Computed values

Ru2CoNi in P4/mmm; rSCAN (remark: doubtful); Fermi-surface average of v_F: 3.919 10⁵ m/s